Task: estimate the r²SCAN result for orthorhombic Sr₂Ag₅In₅ [Pmmm].
Answer: ρλ product along the least favorable axis 20.4 ×10⁻¹⁶ Ω m²

Task: estimate the r2SCAN+rVV10 result for the 119Sn Mössbauer spectrum of Ag2ZnSnTe4 [I-42m].
Answer: isomeric shift of Sn referred to CaSnO₃ or SnO₂ 1.97 mm/s, Sn quadrupole splitting -0.16 mm/s, Vzz at the Sn nucleus 1.87 ×10²¹ V/m² and tin electric field gradient (EFG) asymmetry parameter 0.00

Q: What does r2SCAN+rVV10 give for monoclinic Sr₃CaLa₂Te₆ [C2/m] (remark: metallic, and in good metals electrons carry most of the heat)?
A: The B/G ratio is 1.73, the longitudinal sound velocity is 3.84 km/s, the transverse elastic wave velocity vt is 2.20 km/s, the average elastic wave velocity vm is 2.44 km/s, the Debye temperature is 222 K and the theoretical minimum κL is 0.43 W/m-K.

Q: What does r2SCAN shifted to the HSE06 gap + spin-orbit coupling give for orthorhombic KTlCu₂Br₄ [I222]?
A: The refractive index at 589 nm for light polarized along a is 2.09, the index of refraction for b-polarized light (589 nm) is 2.11 and the c-axis refractive index at 589 nm is 2.09.

Task: estimate the r2SCAN+U result for orthorhombic CuMg₃₀VO₃₂ [Pmmm].
Answer: electron mass parallel to the c-axis 6.0 mₑ

Task: estimate the r2SCAN+rVV10 result for tetragonal BaSr₃Ni [I4mm] (remark: metallic, and in good metals electrons carry most of the heat).
Answer: B/G ratio 1.47, longitudinal sound velocity 2.89 km/s, transverse elastic wave velocity vt 1.73 km/s, average elastic wave velocity vm 1.91 km/s, Debye temperature 160 K and theoretical minimum κL 0.28 W/m-K

Q: What does r2SCAN+rVV10 give for hexagonal ordered W₀.₇₅Mo₀.₂₅Se₂ [P6̄m2]?
A: The occupation n_5d per W atom is 5.0, the band center ε_5d − E_VBM of occupied W states is -3.19 eV, the occupation n_4d per Mo atom is 5.2, the band center ε_4d − E_VBM of occupied Mo states is -3.09 eV, the occupation n_4p per Se atom is 4.2 and the band center ε_4p − E_VBM of occupied Se states is -3.72 eV.

Task: estimate the r2SCAN+U result for monoclinic Nd₂MgFeO₆ [P2₁/c].
Answer: b-axis hole mass mh,b 12 mₑ, hole band mass in a direction inclined at 3° to [100] 15 mₑ and hole effective mass at 3° from the c* axis 40 mₑ

Task: estimate the r2SCAN+rVV10 result for triclinic RbAcSn₂Br₈ [P1̄].
Answer: band center ε_5s − E_VBM of occupied Sn states -4.62 eV, occupation n_5p per Sn atom 1.5, occupation n_4p per Br atom 5.4 and band center ε_4p − E_VBM of occupied Br states -1.78 eV

Task: estimate the r2SCAN+rVV10 result for LaAuTe [P4/nmm].
Answer: La 5d projected DOS at the Fermi level (states/eV per La atom) 0.11, La 4f projected DOS at the Fermi level (states/eV per La atom) 0.004, Au 5d projected DOS at the Fermi level (states/eV per Au atom) 0.019, Te 5s projected DOS at the Fermi level (states/eV per Te atom) 0.00 and Te 5p projected DOS at the Fermi level (states/eV per Te atom) 0.013

Q: What does r2SCAN+rVV10 give for C15H17Br2FeN2O3 [P-1]?
A: The minimum N–H interatomic distance is 1.03 Å, the minimum H–C interatomic distance is 1.08 Å, the minimum C–O interatomic distance is 1.31 Å, the minimum N–C interatomic distance is 1.34 Å, the first-neighbor distance r(C–C) is 1.38 Å and the minimum C–Br interatomic distance is 1.90 Å.

Q: What does r2SCAN+rVV10 give for rhombohedral La₂CoSi [R3m]?
A: The formation enthalpy is -0.41 eV per atom.

Task: estimate the r2SCAN shifted to the HSE06 gap result for monoclinic K₁₄In₄O₁₃ [P2₁/c].
Answer: long-wavelength refractive index 1.69, electronic part of the relative permittivity (εel) 2.87, RI at 589 nm 1.74, Δn(λ → ∞) 0.015, refractive-index anisotropy at 589 nm 0.015 and Abbe value 18

Task: estimate the r²SCAN result for tetragonal Ni₃IrGa₄ [I4/mmm].
Answer: reflectance at 450 nm 44 %, reflectance at 550 nm 46 %, reflectance at 633 nm 47 % and reflectance at 650 nm 48 %

Task: estimate the r²SCAN result for monoclinic V₂Te₃ [P2₁/m].
Answer: G 31.4 GPa, elastic modulus (E) 77.7 GPa, Poisson's coefficient ν 0.24, theoretical density 6.41 g/cm^3, modulus of hydrostatic compression 48.7 GPa and universal anisotropic index 0.21

Q: What does r2SCAN+U give for trigonal CaLa₂Mn₃O₉ [P3̄c1]?
A: The G is 74.1 GPa, the elastic modulus (E) is 196 GPa, the Poisson's coefficient ν is 0.32, the theoretical density is 6.03 g/cm^3, the modulus of hydrostatic compression is 181 GPa and the universal anisotropic index is 0.39.